DFT results

formula	space group	case	functional	result
orthorhombic Zr2CrPt	Cmmm	-	hybrid DFT (HSE06)	calculated band gap 0.00 eV
tetragonal KCs2BP2	I4/mmm	-	PET-OMat-S (machine-learned potential)	V/N 40.5 Å^3/atom
orthorhombic ordered LaIn0.5Ga1.5Al2	Amm2	uniaxial [001] strain of -1.6%	SevenNet-l3i5 (machine-learned potential)	wavenumber of the lowest-lying optical phonon at the Brillouin zone centre (negative if imaginary) 32.23 cm^-1
cubic Nb3W5	Im-3m	-	DFT (LDA)	V/N 15.9 Å^3/atom
rhombohedral Hg7Se6Te	R3m	-	Stillinger-Weber (force field)	wavenumber of the lowest-lying optical phonon at the Brillouin zone centre (negative if imaginary) 18.18 cm^-1
rhombohedral ordered Ba0.25Ca0.75Ge2	R32	-	DFT (LDA)	V/N 23.6 Å^3/atom
Ti3C2As	P63/mmc	-	DFT (r2SCAN)	ρ_ph(300 K) in the ab plane 52.21 μΩ-cm; phonon contribution to the c-axis resistivity at 300 K 46.31 μΩ-cm; total EPC strength λ 0.888; mean free path of electrons at 300 K 3.033 nm
orthorhombic LiAgS	Cmme	-	HSE06+BSE	index of refraction at 589 nm (excitons included) 2.671